Calculated properties

Within r²SCAN+rVV10, Be-doped zinc-blende ZnO (50% of cations replaced) (no applied stress, one SQS realization with cell contents Zn24Be24O48) is found to have a volume per cation site of 17.99 Å³.

Within optB88-vdW//rev-vdW-DF2, Co(CH2CHCH2)(CO)2* → Co(CH2CHCH2)(CO)* + CO* on Si-terminated CoSi2(111) (remark: the same calculation in rev-vdW-DF2 missed its lab check; no saddle, as the path falls straight to the products) is found to have an energy of the proposed path's top above the adsorbed reactant of 0.28 eV.